Simulation summary

- pristine TiN(100), reaction [C2H6N]* + Ru(EtCp)2 → EtCp* + [C2H6N]Ru(EtCp) (Ru(EtCp)2 = bis(ethylcyclopentadienyl)ruthenium) at a full inhibitor layer of bis(dimethylamino)dimethylsilane (bound by SiMe2(NMe2)2 → SiC4H12N* + C2H6N*; 1.1 per nm²), lateral cell area: 1.78 nm²: optB88-vdW//r2SCAN+rVV10 (remark: not checked against measurements; from a constrained structure, not a true saddle) E_TS − E(separated reactants) 3.22 eV, activation barrier relative to the adsorbed state 4.13 eV
- amorphous Si3N4 with 4.3 NH2 and 4.3 NH per nm², carrying the product of N-H* + Ru(EtCp)2 → N-Ru(EtCp)* + EtCpH, reaction Ru(EtCp)* + H2 → RuH(EtCp)* + H* (with that H on an atom that held the fragment), lateral cell area: 1.16 nm²: optB88-vdW//r2SCAN+rVV10 (remark: not checked against measurements; its edge-sharing tetrahedra may be unusually reactive; one patch of a glass that a learned potential made; the precursor's own reaction is doubtful; the reference surface relaxed to a lower form; the slab has a lower form) E_TS − E(separated reactants) 0.41 eV, energy change of reaction from isolated reactants to adsorbed products -0.35 eV
- bare Ru(0001) slab, reaction Ru(EtCp)2 → C14H17Ru* + H* (by C-H scission; Ru(EtCp)2 = bis(ethylcyclopentadienyl)ruthenium) at a full inhibitor layer of trimethoxy(propyl)silane (bound by Si(nPr)(OMe)3 → SiC6H15O3* + ½ H2; 1.9 per nm²), lateral cell area: 1.57 nm²: r2SCAN+rVV10 (remark: not checked against measurements; an unconfirmed saddle) E_TS − E(separated reactants) 1.05 eV, activation barrier relative to the adsorbed state 1.90 eV, transition-state destabilization by the inhibitor (positive if raised), inhibited minus uninhibited surface at their respective best sites 3.34 eV
- a-HfO2 with an OH site density of 6.7 sites/nm², reaction O-H* + HfCp2Me2 → O-Hf(C5H5)Me2* + CpH (HfCp2Me2 = bis(cyclopentadienyl)dimethylhafnium) at a full inhibitor layer of acetylacetone (enol) (bound by Hacac + OH* → C5H7O2* + H2O; 3.3 per nm²), lateral cell area: 1.19 nm²: ωB97M-V//r2SCAN+rVV10 (remark: not checked against measurements; from a constrained structure, not a true saddle; one patch of a glass that a learned potential made) E_TS − E(separated reactants) 3.54 eV, activation barrier relative to the adsorbed state 4.30 eV, transition-state destabilization by the inhibitor (positive if raised), inhibited minus uninhibited surface at their respective best sites 3.50 eV
- model Ru native oxide: disordered RuO2 overlayer on Ru(0001), 3.8 OH per nm², reaction O-H* + SiMe3(NMe2) → O-SiMe3* + HNMe2 (SiMe3(NMe2) = (dimethylamino)trimethylsilane), lateral cell area: 1.57 nm²: rev-vdW-DF2//r2SCAN+rVV10 (remark: r2SCAN+rVV10 missed its lab check on barriers; a structure isn't fully relaxed; its electronic state is in doubt; one patch of a glass that a learned potential made; other bonds change too) E_TS − E(separated reactants) -0.45 eV
- amorphous HfAl2O5, reaction Al-O + H2O → Al-OH + H-O of one molecule with one Al-O bond, at one 1.75 Å bond picked as typical, with the attacked Al bonded to 4 O, and the leaving O to 1 Al and 2 Hf at angles of 96° and 126° to the bond: PBE0-D3(BJ) on r2SCAN+rVV10 geometries (remark: barely checked against measurements; a learned potential made the glass; other bonds change too; probably about 0.2 eV too low, to judge by coupled cluster on molecules; the search is unsure in glasses with a metal; the attacked bond doesn't fully break; includes a lasting rearrangement of the glass) energy of the activated complex relative to the free gas and the bare glass 1.49 eV
- SiO2(101) surface (α-cristobalite) bearing 4.9 OH/nm² as single silanols, reaction O-Hf(C5H5)(NMe2)2* + O3 → O-Hf(NMe2)2(C5H5O3)* (oxidant's insertion; following O-H* + HfCp(NMe2)3 → O-Hf(C5H5)(NMe2)2* + HNMe2; the grafted Hf is bonded to one O of the surface), 1.63 nm² slab cell: RPBE//r2SCAN+rVV10 (remark: not checked against measurements; a lower path may exist; a spin crossing wasn't calculated; one determinant describes ozone poorly) saddle-point energy relative to the separated reactants 0.42 eV, E_a,rev 0.37 eV
- a-Al2O3 with an OH site density of 7.2 sites/nm², reaction O-H* + MoO2Cl2 → O-MoO2Cl* + HCl at a full inhibitor layer of isopropanol (bound by iPrOH + OH* → C3H7O* + H2O; 3.6 per nm²), lateral cell area: 1.11 nm²: optB88-vdW//r2SCAN+rVV10 (remark: not checked against measurements; one patch of a glass that a learned potential made; the slab has a lower form) E_TS − E(separated reactants) 0.00 eV, activation barrier relative to the adsorbed state 0.58 eV, energy change of reaction from isolated reactants to adsorbed products -0.14 eV, net reaction energy with reactants and products at infinite separation 0.01 eV
- bare W(110) slab, reaction HfCp(OMe)3 → C8H13HfO3* + H* (by C-H scission; HfCp(OMe)3 = (cyclopentadienyl)trimethoxohafnium) at a full inhibitor layer of butanethiol (bound by BuSH → C4H9* + S* + ½ H2; 2.7 per nm²), lateral cell area: 1.48 nm²: rev-vdW-DF2//r2SCAN+rVV10 (remark: not checked against measurements) E_TS − E(separated reactants) 0.47 eV, activation barrier relative to the adsorbed state 1.23 eV, transition-state destabilization by the inhibitor (positive if raised), inhibited minus uninhibited surface at their respective best sites 3.14 eV, energy change of reaction from isolated reactants to adsorbed products -0.62 eV
- bare Mo(110), reaction MoCp2H2 → C10H11Mo* + H* (by C-H scission; MoCp2H2 = bis(cyclopentadienyl)dihydridomolybdenum) at a full inhibitor layer of acetic acid (bound by AcOH → C2H3O* + O* + ½ H2; 3.9 per nm²), less one molecule per cell,, 1.54 nm² cell: r2SCAN+rVV10 (remark: not checked against measurements; the inhibitors move aside, over an unknown barrier) E_TS − E(separated reactants) 0.42 eV, activation barrier relative to the adsorbed state 1.62 eV, transition-state destabilization by the inhibitor (positive if raised), inhibited minus uninhibited surface at their respective best sites 3.52 eV